Computed values

Crystal, Symmetry, Case, Method, Remark, Result
LaBiOSe2, P4/nmm, holes, HSE06 + SOC, -, highest power factor over relaxation time (300 K) 19 ×10¹⁰ W/(m K² s); highest power factor over relaxation time (600 K) 47 ×10¹⁰ W/(m K² s); highest power factor over relaxation time (900 K) 78 ×10¹⁰ W/(m K² s)
orthorhombic potassium gold germanide (K3AuGe4), Pmmn, holes, r2SCAN + SOC, "The undoped crystal's own electrons and holes change the coefficient by 10 μV/K or more up to 10¹⁸ per cm³ at 900 K, and the second set's often at heavier doping and lower temperature too. Those values hang on the gap, and on giving electrons and holes the same relaxation time. r2SCAN usually makes a gap too narrow. HSE06 gives these bands a gap of 1.13 eV", highest power factor over relaxation time (300 K) 18 ×10¹⁰ W/(m K² s); highest power factor over relaxation time (600 K) 52 ×10¹⁰ W/(m K² s); highest power factor over relaxation time (900 K) 92 ×10¹⁰ W/(m K² s)
tetragonal platinum gallium phosphide (Pt5GaP), P4/mmm, holes, HSE06 + SOC, -, highest power factor over relaxation time (300 K) 0.61 ×10¹⁰ W/(m K² s); highest power factor over relaxation time (600 K) 1.6 ×10¹⁰ W/(m K² s); highest power factor over relaxation time (900 K) 2.2 ×10¹⁰ W/(m K² s)
monoclinic strontium silver scandium telluride (SrAgScTe3), P2_1/m, holes, r2SCAN + SOC, "The undoped crystal's own electrons and holes change the coefficient by 10 μV/K or more up to 10¹⁸ per cm³ at 600 K and up to 10¹⁹ at 900 K, and the second set's often at heavier doping and lower temperature too. Those values hang on the gap, and on giving electrons and holes the same relaxation time. r2SCAN usually makes a gap too narrow. HSE06 gives these bands a gap of 0.81 eV", "highest power factor over relaxation time (with a coefficient of at least 100 microvolt per K, 300 K) 3.3 ×10¹⁰ W/(m K² s)"